Within SOGGA11, monoclinic Zr5SeS3 in Cm (remark: doubtful: it includes the strain energy of another functional's geometry) is found to have a mixing energy relative to Zr5Se4 and Zr5S4 in the I4/m structure of 2.131 meV/atom.